compound  space group  system  method  remark  result  experimental value
rhombohedral Li3Si2Zn  R3m  -  r2SCAN  -  magnetic moment 0.00 Bohr magnetons per atom  -
orthorhombic gallium oxide  Cmc2_1  -  r2SCAN, of the electrons alone  -  optical anisotropy Δn 0.056; optical index n 1.744  Ga2O3 (β, C2/m): refractive index = 1.95 (at 800 nm, approximate, anisotropy very small)
orthorhombic Bi2O9PbTa2  Fmm2  -  HSE06  -  calculated smallest direct gap 4.26 eV  -
tetragonal silicon tetrachloride  I4_1/amd  -  r2SCAN+rVV10  -  V/N 29.1 Å³ per atom  -
hexagonal FeP2W  P6_3/mmc  nonmagnetic calculation  r2SCAN  -  heat of formation -0.36 eV per atom  -
orthorhombic Ag2CaGeS4  I222  -  r2SCAN  -  conduction-band density of states effective mass 0.294 mₑ; lightest principal electron mass 0.20 mₑ; m*e along the heaviest axis 0.50 mₑ; energy separation to the next conduction band at the CBM 1.16 eV; hole density-of-states effective mass 0.50 mₑ; effective hole mass mh* along the direction of smallest mass 0.298 mₑ  -
trigonal As2Mg2Sr  P-3m1  -  DD-r2SCANH with spin-orbit coupling  -  calculated electronic band gap 2.24 eV  -
monoclinic AlBO6Sc2  C2/m  temperature: 300  r2SCAN  -  lattice thermal conductivity along the most conductive direction at 300 K (BTE, r2SCAN) 11.15 W/(m K); lowest directional κL at 300 K (r2SCAN) 4.79 W/(m K); r2SCAN anisotropy ratio (max/min) of the lattice thermal conductivity κL at 300 K 2.3; average LTC at 300 K excluding isotope scattering, from r2SCAN Boltzmann transport calculations 7.83 W/(m K); mean relative phonon linewidth at 300 K (r2SCAN) 1.9 %; r2SCAN BTE coherent share of κ_lat at 300 K 8 %  -
orthorhombic lanthanum tantalate  Cmc2_1  -  r2SCAN  -  effective mass of electrons 1.64 mₑ  -
rhombohedral CrKTe2  R-3m  -  r2SCAN  the magnetic order is undecided  highest magnetic moment on any atom 3.26 μ_B; spontaneous magnetization 0.29 T; lowest energy among non-FM spin configurations, referenced to FM 0.0 meV per magnetic atom  -
211 MAX phase CLu2Sn  -  -  a learned potential, quasi-harmonic to first order, on a structure that the potential relaxed and DFT didn't  -  αc (300 K, MLIP) 7.1 10⁻⁶/K  -
KYNi3As3O  P4/mmm  -  r2SCAN  -  spin polarization P of the electric current (P < 0 for minority spin) 0.0 %; lowest Drude plasma frequency in any crystal direction 0.36 eV; ωp (maximum over directions) 5.29 eV; ρλ figure of merit 14.2 10⁻¹⁶ Ω m²; (ρλ)_min (best transport axis) 9.5 10⁻¹⁶ Ω m²; square root of the Fermi-surface average of v_F² 5.30 10⁵ m/s  -
trigonal B3ILiN3  P3  -  rev-vdW-DF2  -  magnetic moment 0.00 Bohr magnetons per atom  -
monoclinic antimony selenoiodide  C2/m  gap: own, wavelength: 589, thickness: 500  r2SCAN+D4 with independent particles and r2SCAN+D4's gap  -  ion-clamped dielectric constant within the independent-particle approximation (IPA) 10.79  -
orthorhombic indium oxyiodide  Pmmn  -  vdW-DF3-opt2  -  heat of formation -1.14 eV per atom  -
monoclinic Cl3KOTa  P2/m  -  r2SCAN  -  heat of formation -2.15 eV per atom  -
orthorhombic AcBrCl2  Cmcm  -  r2SCAN+rVV10  -  magnetic moment 0.00 Bohr magnetons per atom  -
cubic Cs3F6In  Fm-3m  -  r2SCAN  -  energy relative to competing phases 19 meV per atom  -
zinc-blende beryllium oxide  -  temperature: 300, bands: hse06, carriers: holes, doping: 19  AMSET (r2SCAN's bands fitted to HSE06's, with spin-orbit coupling)  -  AMSET thermopower at 300 K for 10¹⁹ cm⁻³ hole doping 488 μV/K  -
tetragonal HgNa2O2  I4/mmm  -  an independent-particle absorption spectrum (r2SCAN+rVV10, shifted to HSE06's gap)  -  ion-clamped dielectric constant within the independent-particle approximation (IPA) 3.84; static birefringence Δn (IPA) 0.399; static refractive index in the independent-particle approximation 1.96; Abbe's number 17.8; spread of the absorption onset energy E_onset between polarisations 0.20 eV; calculated optical absorption edge minus bandgap 0.84 eV  -
monoclinic O8SbScSn2  P2  -  r2SCAN  -  magnetic moment 0.00 Bohr magnetons per atom  -
cubic BSc3Sn  Pm-3m  -  r2SCAN+rVV10  -  calculated density 4.41 g/cm3; energy relative to competing phases -3 meV per atom; crystal binding energy relative to isolated atoms 5.18 eV per atom; DOS at EF 0.24 per eV per atom  -
tetragonal FRuSiY  P4/nmm  -  PBE  -  magnetic moment 0.00 Bohr magnetons per atom  -
tetragonal AlInK2Te4  I-42m  -  r2SCAN+rVV10  -  orientation-averaged dn/dp 54.19 10⁻³ per GPa; highest photoelastic stress coefficient 39.75 per TPa; maximum M2 (longitudinal acoustic mode) 92.09 10⁻¹⁵ s³/kg; maximum n⁷p²/(ρv) for Brillouin scattering 1735 10⁻⁹ m² s/kg  -